Q: What does DFT-PBEsol give for intermetallic Ni$_3$Cu$_4$ [C2/m, #12] (+1.5% uniaxial strain along [010])?
A: The lattice constant a is 8.245 Å, the lattice constant b is 2.525 Å, the lattice constant c is 7.414 Å, the density is 9.296 g/cm³, the mean distance to the nearest neighbour is 2.463 Å and the shortest distance from Ni to its first shell of neighbours is 2.439 Å.

Q: What does DFT-PBEsol give for intermetallic TaNbCo$_4$ [R-3m, #166] (+1.5% biaxial strain in the (0001) plane)?
A: The lattice constant a is 4.763 Å, the lattice constant c is 22.77 Å, the density is 11.35 g/cm³, the mean distance to the nearest neighbour is 2.472 Å, the shortest distance from Nb to its first shell of neighbours is 2.738 Å and the longest distance from Nb to its first shell of neighbours is 2.902 Å.

Task: estimate the DFT-PBEsol result for Pb3Ge2Se5 [R-3m] (at 1 GPa).
Answer: lattice constant a 4.119 Å, lattice constant c 51.10 Å, density 7.706 g/cm³, mean distance to the nearest neighbour 2.886 Å, shortest distance from Se to its first shell of neighbours 2.806 Å and longest distance from Se to its first shell of neighbours 3.015 Å

Task: estimate the DFT-PBEsol result for Th2FeS5 [C2/c] (spins ferromagnetic).
Answer: lattice constant a 14.84 Å, lattice constant b 6.144 Å, lattice constant c 7.193 Å, density 6.941 g/cm³, mean distance to the nearest neighbour 2.566 Å and β of the conventional cell 96.82 °